Simulation summary

[r2SCAN] Sn₇Ge₄Si [P3m1]: min. optical phonon freq. at Γ (imag. as negative) = 28.57 cm-1
[SevenNet-0 (machine-learned potential)] Na₂PbOTe [P4/mmm]: min. optical phonon freq. at Γ (imag. as negative) = -178.4 cm-1
[r2SCAN] Ga₄C₃ [R3̄m], (0001)-plane biaxial strain: +1.6%, cell clamped out of plane: min. optical phonon freq. at Γ (imag. as negative) = 95.71 cm-1
[PET-OMat-S (machine-learned potential)] LiIrBi₂O₆ [R3], -2.4% (112̄0) biaxial strain: min. optical phonon freq. at Γ (imag. as negative) = 91.50 cm-1
[r2SCAN] RbB2NbO6 [R-3], on the lattice of KB2NbO6: min. optical phonon freq. at Γ (imag. as negative) = 96.40 cm-1, direction-averaged optical dielectric constant = 3.490, polarization-averaged long-wavelength refractive index = 1.868, birefringence (n_e − n_o) = -0.295 [observed: unstrained RbB2NbO6 (phase not stated): refractive index = 1.777 (at 589 nm, middle principal value)]
[r2SCAN] Rb₂CaCl₂I₂ [I4/mmm], +2% (001) biaxial strain: min. optical phonon freq. at Γ (imag. as negative) = 32.37 cm-1, direction-averaged optical dielectric constant = 2.737, polarization-averaged long-wavelength refractive index = 1.655, birefringence (n_e − n_o) = 0.039
[r²SCAN+D4] CdZn₃SeTe₃ [R3m]: min. optical phonon freq. at Γ (imag. as negative) = 30.26 cm-1, direction-averaged optical dielectric constant = 7.484, polarization-averaged long-wavelength refractive index = 2.736
[r2SCAN] LaRu2SiAs [I4mm], +1% biaxial strain in the (001) plane, other dimensions held: min. optical phonon freq. at Γ (imag. as negative) = 108.5 cm-1